Al₂Cu in I4/mcm, suspended (101)-oriented film, 0.75 nm in thickness,, 12 atomic layers, both faces Al-terminated and cut 0.34 Å above the next Cu layer, with 4.3 F atoms/nm² adsorbed in an ordered layer on the top face / r2SCAN meta-GGA (remark: not checked against measurements) / adsorption energy per F atom relative to ½ F₂ (negative = bound, no ZPE) -4.41 eV